Simulation summary

| compound | symmetry | system | method | remark | result |
|---|---|---|---|---|---|
| LiOsF6 | R-3, no. 148 | - | DFT-PBEsol | - | largest local spin magnetic moment μ_spin 1.585 μ_B |
| Sc6P3As2Sb | P-1, no. 2 | magnesium atom occupying a scandium lattice site (next to 2 As, 3 P and 1 Sb), 1 in 18 | DFT-PBEsol | - | energy of substitution 2.43 eV |
| Zr2CuS4 | I4_1/amd, no. 141 | cadmium atom occupying a copper lattice site, 1 in 4 | DFT-HSE06 | - | density of states within about 0.4 eV of the Fermi energy 0.315 states/eV per atom |
| MnFe2ZnN | P4/mmm, no. 123 | - | DFT-r2SCAN | - | magnetic moment 1.63 μB per atom |
| TiNb3CN3 | Pm-3m, no. 221 | neutral niobium on the titanium site, 32-atom cell | DFT-PBEsol | - | density of states within about 0.4 eV of the Fermi energy 0.445 states/eV per atom |
| LuPb2SbO6 | C2/m, no. 12 | neutral hydrogen interstitial defect, 30-atom cell | r2SCAN+rVV10 | doubtful: the cell's symmetry or starting geometry may have kept it from a lower structure | total magnetic moment per cell 1 μ_B; largest local spin magnetic moment μ_spin 0.494 μ_B |
| Ti2TaMo6 | C2/m, no. 12 | - | DFT-PBEsol | - | theoretical energy band gap 0.00 eV |
| Au4In3Sb | I4/mmm, no. 139 | aluminum atom occupying an indium lattice site (site 1 of 2), 1 in 12 | DFT-r2SCAN | - | length of lattice vector a 5.630 Å; lattice parameter c 11.44 Å; mean dopant–neighbour distance over the 6 closest atoms 2.660 Å; atomic volume change ΔΩ/Ω0 -1.203 % |
| Cu2MoBr6 | R-3 | sheet, 2 layers | HSE03 | - | magnetic moment 0.22 μB per atom |
| ZrV5Ir2 | P-4m2, no. 115 | - | AM05 | doubtful: it includes the strain energy of another functional's geometry | formation energy per atom -0.39 eV atom⁻¹ |
| Fe2Mn | P-3m1, no. 164 | - | DFT-PBEsol | - | bulk modulus B 244 GPa |
| AgInSe2 | R-3m | Cd substituting for In, 1 in 7 | MACE-MPA-0 (machine-learned potential) | - | energy of substitution 0.43 eV |
| CrAl7 | Fm-3m, no. 225 | neutral aluminum on the chromium site, 32-atom cell | rev-vdW-DF2 | - | density of states within about 0.4 eV of the Fermi energy 0.480 states/eV per atom; spin polarisation of the electronic states near the Fermi level -4.19 %; total magnetic moment per cell 9.017 μ_B; largest local spin magnetic moment μ_spin 2.685 μ_B |
| sodium hydrogen selenide | Ama2, no. 40 | neutral vacant selenium site, 24-atom cell, from the pure elements | DFT-PBEsol | - | formation energy 1.96 eV |
| In6As5P | P31m, no. 157 | - | DFT-r2SCAN | - | vt (polycrystal) 2.335 km s⁻¹; Debye temperature from elastic constants 255.3 K |
| Mg2Hg4Se3Te3 | P1, no. 1 | neutral vacant mercury site (site 3 of 4), 36-atom cell, from the pure elements | OFR2 | doubtful: it includes the strain energy of another functional's geometry | formation energy 1.87 eV |